Relaxed structures from a DFT study of S at the coincidence interface of Ru(0001) with Si-terminated 3C-SiC(111)

They can include metastable forms and reference structures, such as a clean host or a free molecule. Learned potentials proposed many of the starting structures, and made any amorphous part.

A slab (C36Ru84SSi36, net moment 1.3 μB), relaxed in r2SCAN with the first 30 atoms held:
157
Lattice="8.1126 4.6838 0 -8.1126 4.6838 0 0 0 35.72" pbc="T T F"
Si 0.049 0.054 14.022
Si -2.673 1.611 14.022
Si 2.736 1.611 14.022
Si -5.365 3.158 14.022
Si 0.044 3.159 14.022
Si 5.453 3.158 14.022
Si -2.655 4.737 14.022
Si 2.754 4.737 14.022
Si 0.032 6.295 14.022
C 0.943 1.608 14.496
C -1.761 6.291 14.496
C 3.647 6.291 14.496
C -1.761 3.169 14.671
C 3.648 3.169 14.671
C -4.466 4.73 14.707
C 0.943 4.73 14.707
C 6.351 4.73 14.707
C 0.943 7.853 14.671
Ru -1.768 1.61 16.535
Ru -5.817 3.943 16.535
Ru -0.408 3.943 16.535
Ru 5 3.943 16.535
Ru -3.108 3.953 16.535
Ru 2.301 3.953 16.535
Ru -4.472 6.295 16.535
Ru 0.937 6.294 16.535
Ru -0.404 8.637 16.535
Ru 0.943 1.608 16.589
Ru -1.761 6.291 16.589
Ru 3.647 6.291 16.589
S -5.663 4.73 4.725
Si -2.654 1.624 6.448
Si 5.457 3.155 6.447
Si 2.721 4.73 6.424
Si 0.054 0.047 6.54
Si 0.053 3.167 6.495
Si -5.384 3.331 6.5
Si -5.384 6.131 6.5
Si 0.055 6.296 6.495
Si -2.668 4.73 6.565
C 3.619 3.113 6.965
C 3.619 6.349 6.961
C 0.946 1.6 7.107
C -1.75 3.165 7.09
C 0.948 4.731 7.088
C 6.343 4.731 7.055
C -1.75 6.297 7.084
C 0.947 7.862 7.112
C -4.417 4.731 7.272
Si 3.636 3.148 8.942
Si 3.636 6.313 8.937
Si 0.942 1.605 9.008
Si -1.758 3.166 9
Si 0.946 4.731 8.99
Si 6.351 4.731 8.973
Si -1.758 6.296 8.993
Si 0.942 7.857 9.014
Si -4.443 4.731 9.099
C 4.529 4.734 9.536
C -0.859 1.603 9.603
C -3.557 3.147 9.625
C 1.846 3.165 9.593
C -6.272 4.734 9.635
C -0.86 4.734 9.601
C -3.551 6.311 9.625
C 1.851 6.294 9.593
C -0.864 7.856 9.602
Si -0.858 1.605 11.506
Si -3.562 3.153 11.517
Si 1.847 3.166 11.501
Si -6.274 4.734 11.524
Si -0.861 4.733 11.504
Si 4.539 4.734 11.479
Si -3.556 6.305 11.517
Si 1.851 6.292 11.501
Si -0.863 7.853 11.506
C 0.029 0.034 12.118
C -2.648 1.596 12.109
C 2.763 1.608 12.116
C -5.372 3.181 12.116
C 0.037 3.182 12.107
C 5.444 3.194 12.109
C -2.672 4.718 12.11
C 2.737 4.719 12.104
C 0.058 6.291 12.107
Ru -3.104 2.396 18.617
Ru -0.42 2.393 18.617
Ru 2.305 2.396 18.617
Ru -7.167 4.718 18.618
Ru -4.465 4.731 18.619
Ru -1.759 4.718 18.618
Ru 0.943 4.731 18.619
Ru 3.65 4.718 18.618
Ru 6.352 4.731 18.619
Ru -3.124 7.077 18.617
Ru -0.399 7.08 18.617
Ru 2.285 7.077 18.617
Ru -1.761 1.608 20.745
Ru -5.818 3.949 20.746
Ru -3.113 3.949 20.745
Ru -0.41 3.949 20.746
Ru 2.295 3.949 20.745
Ru 4.998 3.949 20.746
Ru -4.465 6.292 20.745
Ru 0.944 6.292 20.745
Ru -0.409 8.633 20.745
Ru 0.942 1.607 20.758
Ru -1.762 6.291 20.758
Ru 3.647 6.291 20.758
Ru -3.111 2.389 22.889
Ru -0.413 2.39 22.89
Ru 2.297 2.389 22.889
Ru -7.171 4.726 22.889
Ru -4.466 4.73 22.895
Ru -1.762 4.726 22.89
Ru 0.942 4.73 22.895
Ru 3.646 4.726 22.889
Ru 6.351 4.73 22.895
Ru -3.117 7.073 22.89
Ru -0.407 7.073 22.889
Ru 2.291 7.073 22.89
Ru -1.761 1.608 25.026
Ru 0.943 1.607 25.025
Ru -5.818 3.949 25.027
Ru -3.113 3.949 25.026
Ru -0.41 3.949 25.027
Ru 2.296 3.949 25.026
Ru 4.999 3.949 25.027
Ru -4.466 6.292 25.026
Ru -1.762 6.291 25.025
Ru 0.943 6.292 25.026
Ru 3.647 6.291 25.025
Ru -0.408 8.633 25.026
Ru -3.112 2.389 27.162
Ru -0.407 2.389 27.163
Ru 2.297 2.389 27.162
Ru -7.168 4.731 27.163
Ru -4.463 4.731 27.165
Ru -1.76 4.731 27.163
Ru 0.945 4.731 27.165
Ru 3.649 4.731 27.163
Ru 6.354 4.731 27.165
Ru -3.111 7.073 27.163
Ru -0.408 7.073 27.162
Ru 2.297 7.073 27.163
Ru -1.759 1.61 29.208
Ru 0.945 1.609 29.21
Ru -3.111 3.95 29.208
Ru 2.298 3.95 29.208
Ru -5.816 3.951 29.208
Ru -0.408 3.951 29.208
Ru 5.001 3.951 29.208
Ru -4.463 6.293 29.208
Ru -1.759 6.293 29.21
Ru 0.945 6.293 29.208
Ru 3.649 6.293 29.21
Ru -0.406 8.633 29.208
